Simulation summary

InSbSeTe2 (space group #160); r²SCAN+D3(BJ) (remark: doubtful: the gap is so narrow that the bands may be inverted); reciprocal of the direction-averaged inverse hole effective mass: 0.356 mₑ
ordered W0.5Mo0.5Se2 (space group #51); GLLB-SC; reciprocal of the direction-averaged inverse hole effective mass: 0.965 mₑ
ScInO3 (space group #148); LDA; reciprocal of the direction-averaged inverse hole effective mass: 1.784 mₑ; Hill shear modulus: 76.04 GPa; Young's modulus E in the Hill approximation: 201.4 GPa; elastic constant C11: 322.0 GPa; elastic constant C12: 171.4 GPa
Pb2ZrHfO6 (space group #99); PBE; reciprocal of the direction-averaged inverse hole effective mass: 0.629 mₑ